Simulation summary

Calculations on a neutral La vacancy (7-fold site) in La3InSn3 (P-1) (28-atom cell) with LDA yield a density of states within about 0.4 eV of the Fermi level of 0.661 states/eV per atom.